compound  space group  functional  hole mass (in the ab plane) [m_e]  hole mass (along c) [m_e]
Co2Sn3Te3  R-3  r2SCAN  0.23  0.22